Computed values

scalar-relativistic r2SCAN run on single gas-phase pair of neutral Kr and Hf atoms, lowest electronic state found, relative to the separate atoms (remark: not checked against measurements; lacks spin-orbit coupling, which matters here) finished: V(r = 1.8 Å) = 9.915 eV, V(r = 2 Å) = 4.732 eV, V(r = 2.2 Å) = 2.302 eV, V(r = 2.4 Å) = 1.173 eV, V(r = 2.6 Å) = 0.632 eV, V(r = 2.8 Å) = 0.345 eV
PBEsol ΔSCF on HSE06 geometries run on SiO2 on Si(001) under 1.5% biaxial tension, Si atom (bonded to 4 O at 1.60 to 1.63 Å; 5.2 Å into the amorphous SiO2 from the interface) in a stack (remark: atoms' shifts narrowly missed their lab check; one small model of the interface; the frozen core made Si's shifts 12% too large in test molecules; includes this model's interface dipole) finished: Si 2p binding energy shift relative to the average inside the Si layer = 4.06 eV, Si 2p binding energy shift without final-state screening, measured from the average line inside the silicon = 1.68 eV, final-state (relaxation) component of the Si 2p chemical shift referenced to the mean peak position inside the silicon = 2.38 eV
r2SCAN molecular dynamics run on pristine aluminum (100) surface, recoil ejection of Al from the surface, kick along the outward normal to the Al atom, which has 8 Al-Al bonds to the surface and is outermost, 1.27 nm² cell at 0 K, one trajectory after a recoil of 4.473 eV finished: local moment μ_Al (within atomic spheres, t = 9.34 fs) = 0.00 μ_B, local moment μ_Al (within atomic spheres, t = 19.43 fs) = 0.00 μ_B, local moment μ_Al (within atomic spheres, t = 28.42 fs) = 0.00 μ_B, local moment μ_Al (within atomic spheres, t = 40.16 fs) = 0.00 μ_B, local moment μ_Al (within atomic spheres, t = 53.35 fs) = 0.00 μ_B, local moment μ_Al (within atomic spheres, t = 65.9 fs) = 0.00 μ_B
r²SCAN run on diamond cubic Si (space group Fd-3m), interstitial B, charge -1 (remark: such values missed their lab check; one k-point can split like atoms by about 0.3 eV; the frozen core may make Si's shifts 10 to 20% too large) finished: initial-state Si 2p core-level shift ΔEB with respect to the perfect crystal for the atom at 1.0 Å from the defect centre = -0.31 eV, initial-state ΔEB(Si 2p), defective minus perfect crystal, for a single atom 2.1 Å from the defect centre (lower signed value of 2 site types there) = -0.17 eV, initial-state ΔEB(Si 2p) w.r.t. perfect crystal (one atom at r = 2.1 Å from defect center, higher-valued of 2 site types at this r) = -0.04 eV, initial-state ΔEB(Si 2p), defective minus perfect crystal, for a single atom 2.8 Å from the defect centre (lower signed value of 2 site types there) = -0.62 eV, initial-state ΔEB(Si 2p) w.r.t. perfect crystal (one atom at r = 2.8 Å from defect center, higher-valued of 2 site types at this r) = -0.43 eV, initial-state ΔEB(Si 2p), defective minus perfect crystal, for a single atom 3.2 Å from the defect centre (lower signed value of 2 site types there) = -0.11 eV
scalar-relativistic Hartree-Fock run on single gas-phase pair of neutral Si and Se atoms, lowest electronic state found, head-on collision, by centre-of-mass energy (remark: not checked against measurements) finished: distance of closest approach at 1 eV = 1.643 Å, distance of closest approach at 3 eV = 1.582 Å, distance of closest approach at 10 eV = 1.445 Å, distance of closest approach at 30 eV = 1.245 Å, distance of closest approach at 100 eV = 0.957 Å, distance of closest approach at 300 eV = 0.713 Å
r2SCAN+rVV10 run on 6-atom Pt cluster on the Cu(100) surface, lowest heaped or upright form finished: min. d(Pt–Pt), intracluster = 2.54 Å, nearest-neighbour distance to surface Cu = 2.45 Å, Q_Bader of the cluster = -1.84 e, cluster-projected net spin moment, Hirshfeld scheme = 0.0 μ_B, adhesion energy of the cluster to the support, without cluster relaxation energy (positive = attractive) = 16.98 eV
r²SCAN run on hafnia (space group P2_1/c, no. 14), baddeleyite structure, axes a < b < c, β = 100°, in tension along [001], other stresses relaxed finished: minimum acoustic wave modulus ρv_min² (7.2% strain in tension) = 22.8 GPa
r2SCAN on r2SCAN+rVV10 geometries run on a-SiO2 with OH:Si = 1:6 (Si36O75H6 cell), reaction Si-OH + NH3 → Si-NH2 + H2O of one molecule with one Si-OH bond, mean over 3 typical bonds (remark: the same calculation in r2SCAN+rVV10 missed its lab check on reaction energies; the glass is a bond-switching model) finished: reaction energy ΔE (from the isolated molecule and bare glass, byproduct released as gas, negative if favorable) = 0.53 eV
CCSD(T) with measured sublimation enthalpies and rev-vdW-DF2's formation energy of the solid run on the reaction Nb(CH3O)5(g) + 2 SiH3N(CH3)2(g) → NbSi2(s) + 2 CH3NCH2(g) + 5 CO(g) + 23/2 H2(g) finished: reaction enthalpy at 298 K = 8.10 eV
transition-state theory on r2SCAN+rVV10 run on clean (0001) surface of ruthenium, reaction [C5H6O2]H* + RuCp2 → [C5H6O2]Ru(C5H5)* + CpH (RuCp2 = bis(cyclopentadienyl)ruthenium) at a full inhibitor layer of acetylacetone (enol) (bound by Hacac → C5H7O2* + ½ H2; 2.5 per nm²), less one molecule per cell,, 1.57 nm² cell, gas at 10 Pa (remark: not checked against measurements; from a constrained structure, not a true saddle; with estimated vibrations) finished: log10 of the frequency factor for reaction of the adsorbed molecule in s⁻¹ at 250 °C = 12.1, decadic logarithm of the rate coefficient in s⁻¹ for reaction out of the adsorbed state at 250 °C = 3.4
r²SCAN run on germanium, P-As pair (P_{Ge}–As_{Ge}), in its lowest form at each charge (remark: the pair may not be bound) finished: (+/0) donor level above the valence band = 0.21 eV, pressure coefficient of the (+1/0) transition level relative to the valence band maximum = -7 meV/GPa, pressure coefficient of the (+1/0) transition level relative to the conduction band, as depth below the CBM = 54 meV/GPa
HSE run on oxygen vacancy with 2 incorporated hydrogen atoms near the interface of amorphous HfO2 on amorphous InGaZnO4, 6.3 Å into the amorphous InGaZnO4 from interface 1 (remark: one site in one model; one charge is only metastable; the passivant doesn't stay bonded at the defect; a nearby site is lower; a lower state of another sort isn't counted; includes a wider rearrangement of the stack; this method missed its lab check) finished: (+4/+3) charge transition level above the VBM of amorphous InGaZnO4 = 3.69 eV
ωB97M-V/SMD//B3LYP-D4 run on rupture of the Si–Ge bond of Si(GeH3)(OH)2-GeH3 (a molecular model of SiGe) in water on attack by HO2⁻ (whose O–O linkage stays intact), 3 further explicit waters, etchant at 1 mol/L, associative path (remark: this method missed its lab check) finished: ΔEel(separated reactants → product complex) = -149.3 kJ mol⁻¹
r2SCAN+rVV10 with HSE06 band edges run on wurtzite cadmium sulphide, B at an interstitial site, in the growth that favours it most, with chemical potentials relative to the elements of -0.11 eV for B (remark: a lower state may be missing; not checked against measurements) finished: energy of formation for net charge +1 with the electron chemical potential at the VBM = 1.82 eV, energy of formation for net charge 0 with the electron chemical potential at the VBM = 3.82 eV, energy of formation for net charge -1 with the electron chemical potential at the VBM = 6.30 eV
HSE06 (relaxed in HSE06) run on N_O defect in a-In-Ga-Zn-O with a cation ratio of In:Ga:Zn = 2:1:1, at an O site originally bonded to Ga at 1.83 Å, Ga at 1.84 Å, Zn at 2.03 Å (remark: a learned potential made the glass; not checked against measurements, and a related check on crystals missed; the RPA puts such levels lower in energy; one site in one model) finished: (+/-) transition level below the conduction band = 0.81 eV
RPBE on rescaled rev-vdW-DF2 geometries run on single Ag-for-Pd substitution in the uppermost atomic plane of Pd(111) (remark: the same calculation in rev-vdW-DF2 missed its lab check on pure metals) finished: substitution energy E_sub (Ag on the Pd site, elemental solid reference states) = -0.31 eV, seg. energy (ref. like site at depth 4.5 Å, negative favors this site) = -0.29 eV